Formula, Space group, Case, Theory, Remark, "Relaxation energy (charge 0, from the geometry of charge -1) [eV]", "Huang Rhys factor (charge 0, from the geometry of charge -1)"
wurtzite GaN, "P63mc, hexagonal", "Be replacing Ga complexed with B replacing Ga (Be_Ga–B_Ga), spin state with total moment 1 μB for defect charge 0 and 0 μB for defect charge -1", DD-r2SCAN, the pair isn't bound at some charges; from an extrapolated curve; such values missed their lab check, 1.23, 28